When an extra Tl atom in amorphous Al2O3 (mean over cells' lowest sites) is calculated with HSE06 on r2SCAN geometries (remark: not checked against measurements; a learned potential made the glass), the (3+/+) transition level above the valence band is 1.05 eV. We ran PBEsol on r2SCAN geometries on Ti dissolved in platinum dialuminide (Fm3̄m, #225) (element-rich limits at μi = μi(pure element) or where a vacancy formation energy reaches zero, other compounds neglected) (remark: the same calculation in r2SCAN missed its lab check) and found that its Q (V_Al mechanism, equilibrium, Pt-rich, from the most stable site) is 2.20 eV and its equilibrium activation energy for diffusion by the Al vacancy mechanism, relative to its most stable site (Al-rich limit) is 3.49 eV. We ran HSE on a defect pair of a substitutional F impurity at the C site and a substitutional Ga impurity at the Si site in 4H-silicon carbide (4H polytype, charge +1, spin 1/2, on the hexagonal site of Si and the quasi-cubic site of C, about C1 symmetry, nucleus: Si with 4 C at 1.87 to 1.90 Å, 2.92 Å from the atom with the most spin) (remark: this charge is never the stable one; rough, as it's sensitive to the k-mesh; the isotropic part lacks core polarization) and found that its ²⁹Si HFC Axx (principal value of smallest magnitude) is -36.6 MHz, its intermediate-magnitude principal value of the ²⁹Si hyperfine tensor is -37.7 MHz and its largest-magnitude principal value of the ²⁹Si hyperfine tensor is -42.5 MHz. When an O atom (bonded to 2 In, 1 Ga and 1 Zn; to 2 In and 1 Ga without the defect; 1.69 Å from the defect) at an O vacancy holding one H (charge -1; as H on metal; the missing O was bonded to 2 In, 1 Ga and 1 Zn; nearest metals In at 2.1 Å, Zn at 2.1 Å, Ga at 2.3 Å, In at 2.9 Å and Ga at 3.4 Å) in amorphous In-Ga-Zn oxide (In:Ga:Zn = 2:3:1) is calculated with LAK on r2SCAN geometries (remark: such values missed their lab check; a learned potential made the glass; it may ionize in a larger cell; metals trap two of the electrons, and in HSE06 such forms are almost never as stable as charge +1), the ¹⁷O quadrupole coupling C_Q (eQV_zz/h) is 3.25 MHz. We ran rev-vdW-DF2 on the band of the umbrella of CH3 bonded to C (one mode per cell) at the reacting site after the step O-H* + Si(nPr)Cl3 → O-Si(nPr)Cl2* + HCl on hydroxylated monoclinic HfO₂(1̄11) slab carrying 2.3 bridging and 2.3 terminal OH groups per square nanometer (1.3 nm² supercell) (remark: such values missed their lab check in r2SCAN+rVV10; the product may have lower forms) and found that its harm. freq. is 1357 cm^-1. We ran rev-vdW-DF2 on an ordered monolayer of the thiol C12H26S (R-SH → RS* + ½ H2, R = dodecyl) on pristine (101̄0) facet of Ru (remark: this kind of calculation missed its lab check) and found that its optimal packing density in terms of energy per molecule, comparing 3.49 and 4.36 is 4.36 molecules/nm². We ran B3LYP-D4/C-PCM on the first transition state in the aqueous cleavage of the Ge-O bond of Ge(GeH3)3-OGeH3 (a cluster model of germanium's native oxide) by H3PO4 (3 further explicit waters, etchant at 1 mol/L, associative path; at this point: Ge-O forms) and found that its Ge–O distance to the leaving group is 1.968 angstrom, its unsigned wavenumber of the imaginary mode is 31 cm^-1, its Ge-O distance (forming bond) is 3.233 angstrom and its ∠(forming bond, bond to LG) is 153 °. We ran r2SCAN-D4//rev-vdW-DF2 on gaseous Al2(C8H15N2)2(Et)4 in the saturated vapor over solid Al2(C8H15N2)2(Et)4 (C8H15N2 has SMILES CCC(C)N=C1CCC[N-]1) (molecular solid crystallizing in P21/c, primitive cell containing 2 formula units) (remark: the same calculation in rev-vdW-DF2 missed its lab check on differences between like compounds; melting and decomposition are ignored; this method overstates metal-organics' vapor pressures, on average over tenfold) and found that its mol. frac. at temp. where VP is 1 Torr is 0.0028. When the dissociation of adsorbed SiH₂CH₃ into adsorbed SiHCH₃ and H on Ni/Si-terminated NiSi(010) (b < a < c setting) is calculated with harmonic transition-state theory on optB88-vdW//rev-vdW-DF2 (remark: the same calculation in rev-vdW-DF2 missed its lab check on barriers; the path may not begin at the reactant's pose; no saddle, as the path falls straight to the products), the log10 of the reverse rate constant in s⁻¹ at 300 °C, per site at unit coverages is 7.3. When an interstitial C atom in tantalum disilicide (P6₂22, #180) (ground-state configuration, C adjacent to 2 Si and 1 Ta) is calculated with r²SCAN (remark: rough, from a coarse k-mesh), the relaxation volume ΔV_rel is 11.7 Å³. When the reaction Ag* + TMEDA(g) → Ag(TMEDA)* (TMEDA = tetramethylethylenediamine) at a top Ag atom (originally bonded to 4 Cl) on AgCl(100) (1.81 nm² cell) is calculated with ωB97M-V//r2SCAN+rVV10 (remark: not checked against measurements; the whole slab distorted, so it may not be the real surface), the reaction energy for uptake of the ligand is -1.42 eV. When vanadium (V, which isn't a vacancy) on Sc's site in cubic Sc2O3 (Ia-3) (on the 24d site with 6 O neighbours at a mean 2.12 Å) is calculated with r2SCAN with HSE06 band edges (remark: less sure for a partly filled d or f shell; the host's gap may be too narrow; this method missed its lab check), the (2+/+) double donor level above the valence band is 2.11 eV, the (2+/+) double donor level below the conduction band is 3.58 eV, the (+/0) donor level above the valence band is 2.81 eV, the (+/0) donor level below the conduction band is 2.88 eV, the (0/−) acceptor level above the valence band is 4.42 eV and the (0/−) acceptor level below the conduction band is 1.27 eV. We ran r2SCAN on PBEsol geometries on Cu interstitial at the (1/2)⟨110⟩ dislocation of 60° character in copper (Fm3̄m, #225) (b = 1/2⟨110⟩, ξ ∥ ⟨110⟩, (111) glide plane, defect repeated periodically every 7.6 Å along the line) (remark: this method missed its lab check; may not be converged with the cell's size) and found that its binding energy to the dislocation (positive = attractive) is 1.95 eV. When substitutional Zn on the Ru site in amorphous Ru₈₀P₂₀ (mean across local environments, one per site) is calculated with PBEsol on r2SCAN geometries (remark: not checked against measurements; a learned potential made the glass; sites were chosen for an easy hop of the host's atom), the E_bind to an adjacent Ru vacancy (> 0 for attraction) is 0.22 eV and the vacancy exchange barrier with a neighboring Ru vacancy is 0.36 eV. When the band of the bend of SiH bonded to three Si (2 modes per cell) at the reacting site after the step SiH2Cl2(g) → SiH2Cl* + Cl* (at two neighbouring top atoms (bare Si and bare Si)) on Si(111) slab with H atoms on the remaining surface sites (1.2 nm² supercell) is calculated with GGA-PBEsol (remark: not checked against measurements; the product may have lower forms), the IIR per cell (E ⊥ surface) is 0.0 km/mol. When the gas-phase dissociation S(OH)(OtBu)⁺ → S(OtBu)⁺ (as loosely held pieces) + OH is calculated with ωB97M-V//ωB97X-D3(BJ) (remark: not checked against measurements), the dissociation energy D_0 is 3.04 eV. We ran DD-r2SCAN on a substitutional Cu impurity at the Zr site in monoclinic zirconia (P2₁/c, #14) (μ_tot(q = 0) = 1 μB, μ_tot(q = -1) = 0 μB) (remark: the spin is unsure; a lower electronic state was found; such values missed their lab check) and found that its FWHM at 0 K of the luminescence from electron capture by a centre of charge 0 is 0.62 eV. We ran r2SCAN on HSE06 geometries on Al on Si's site next to B on Si's site in Si2N2O (Cmc21) (charge -1, spin 1/2, about C1 symmetry, nucleus: Al with 1 O at 1.71 Å and 3 N at 1.80 to 1.90 Å, part of the defect, 1.9 Å from the atom with the most spin) (remark: the isotropic part lacks core polarization) and found that its isotropic component of the aluminum-27 hyperfine interaction is -24.6 MHz and its ²⁷Al anisotropic hyperfine constant b (A∥ = a + 2b) is 0.28 MHz. When RuCl₄ + SiH₂Cl₂ → Ru(SiHCl₂)Cl₃ + HCl (silylation, gas phase) is calculated with transition-state theory with Eckart tunneling on PBE0-D3(BJ)//ωB97X-D3(BJ) (remark: not checked against measurements; a ground state's spin is unsure; part of the path wasn't followed, so the barrier may be higher; needs a change of spin, so may be far slower; a path in another spin may be far faster), the log10 k_HPL (singlet pathway, T = 100 °C, k in cm³/molecule/s) is -24.7, the log10 k_HPL (singlet pathway, T = 200 °C, k in cm³/molecule/s) is -22.5, the log10 k_HPL (singlet pathway, T = 300 °C, k in cm³/molecule/s) is -21.1 and the log10 k_HPL (singlet pathway, T = 400 °C, k in cm³/molecule/s) is -20.0. When heavily vanadium-doped 3C-SiC (F-43m, doping concentration 3.0×10²¹ cm⁻³, 6.25% Si-site substitution) (periodic impurity array (q = 0), undoped r2SCAN latt. params., site sym. -42m, w/o SOC) is calculated with r²SCAN (remark: not checked against measurements; another form is close in energy, and other methods may prefer it; other states lie between the host-like edges), the calculated Eg(doped) − Eg(undoped), taken between host-like band edges is 0.238 eV. We ran r2SCAN on HSE06 geometries on an interstitial Mn atom in zinc blende SiGe (an ordered alloy, charge +2, spin 5/2, about Td symmetry, nucleus: Si with 4 Ge at 2.40 to 2.47 Å and 1 Mn at 2.51 Å, 2.51 Å from the atom with the most spin, mean of 4 alike) and found that its atomic spin population (Voronoi partitioning) is 0.053 electrons. When an O atom (bonded to 1 In and 2 Ga; 3.25 Å from the defect) at interstitial H (charge -1; as H on metal; nearest metals In at 1.8 Å, In at 2.0 Å, In at 3.0 Å, In at 3.4 Å and Ga at 3.5 Å) in amorphous In-Ga-O with In:Ga = 2:1 is calculated with r²SCAN (remark: such values missed their lab check; a learned potential made the glass; usually not the lowest form at this charge; includes a lasting rearrangement of the glass), the ¹⁷O quadrupole coupling C_Q (eQV_zz/h) is 5.05 MHz and the asymmetry parameter η of the electric field gradient tensor is 0.09. When diffusion of the pair of substitutional Si and a vacancy on Al sites along the Σ5 (310)[001] symmetric tilt grain boundary in CsCl-type IrAl is calculated with GGA-PBEsol (remark: not checked against measurements), the E_seg relative to the same defect in bulk IrAl (negative = bound) is -0.30 eV. When a defect pair of a substitutional N impurity at the O site and a substitutional Zn impurity at the In site in bixbyite indium oxide (S = 1/2 center of charge +1 and roughly C1 symmetry, on the In site coordinated by 6 O at 2.19 Å on average) is calculated with PBEsol on HSE06 geometries, the net spin magnetization summed over all In sites is 0.01 electrons, the net spin magnetization summed over all N sites is 0.60 electrons, the net spin magnetization summed over all O sites is 0.36 electrons and the net spin magnetization summed over all Zn sites is 0.03 electrons. We ran LAK on r2SCAN geometries on a Zn atom (bonded to 4 O; 4.00 Å from the defect) at an O vacancy (charge 0; the missing O was bonded to 4 In; nearest metals In at 1.8 Å, In at 2.1 Å, In at 2.2 Å, In at 2.8 Å and In at 3.5 Å) in amorphous In-Ga-Zn-O (In:Ga:Zn = 4:1:1) (remark: such values missed their lab check; a learned potential made the glass; includes a lasting rearrangement of the glass) and found that its zinc-67 quadrupolar coupling C_Q is -22.1 MHz. When a substitutional Ir impurity at the Ga site in Al₇GaN₈ (Cm, #8) (ordered alloy, chemical potentials referenced to the elemental phases) is calculated with HSE (remark: a hybrid suits this metal reservoir poorly; not checked against measurements), the defect formation energy at the valence band maximum (q = -2) is 13.00 eV and the defect formation energy at the valence band maximum (q = -3) is 18.00 eV. We ran HSE on Ge on Ga's site with added H near the interface of Al2O3 on GaN(0001) (3.5 Å into the GaN from its (0001) gallium-face interface with Al₂O₃ (interface 1)) (remark: one site in one model; the passivant doesn't stay bonded at the defect; its depth differs with its charge; this method missed its lab check) and found that its trap energy ET − EV for the +2/0 transition, with respect to the GaN valence band is 2.98 eV. When Mn replacing Al at the coincidence-site interface joining the (110) face of NiAl to a graphene bilayer (one solute atom in 1.04 nm², cells matched 9:20 at the surfaces, in-plane twist 30°, graphene strains 0.8% and -1.2%) is calculated with r2SCAN+rVV10 (remark: not checked against measurements; an idealized interface, with no sites tried inside the graphene), the energy change on moving the solute from a substitutional site in bulk NiAl to the most stable segregation site is 0.04 eV. We ran DD-PBE0 on HSE06 geometries on a defect pair of a substitutional Sc impurity at the Hf site and a substitutional Y impurity at the Zr site in HZO (Pc, #7) (polar orthorhombic phase, Hf and Zr in alternate (001) planes, charge -1, spin 1/2, about C1 symmetry, nucleus: Zr with 7 O at 1.99 to 2.27 Å, 3.13 Å from the atom with the most spin) (remark: this charge is never the stable one) and found that its CQ(⁹¹Zr) is 29.7 MHz and its atomic spin population (Voronoi partitioning) is -0.005 electrons. We ran r2SCAN+rVV10//rev-vdW-DF2 on the cleavage of CH₃CHCHC* into CH₂CHCHC* and H* on Al/Cu-terminated η2-CuAl(001) (setting with b shortest and a longest) (remark: not checked against measurements) and found that its ΔEr (each adsorbed species calculated separately) is 0.14 eV. When Be on W's site in amorphous W39Si23N38 (mean over sites) is calculated with PBEsol on r2SCAN geometries (remark: not checked against measurements; a learned potential made the glass; sites were chosen for an easy hop of the host's atom), the vacancy exchange barrier with a neighboring W vacancy is 0.56 eV. We ran r2SCAN-D4//ωB97X-D3(BJ) on the gas-phase dissociative ionization e⁻ + TiCl₄(py) → TiCl₄ + pyridine⁺ + 2 e⁻ (py: pyridine) (remark: not checked against measurements) and found that its thermochemical threshold at 0 K is 9.46 eV.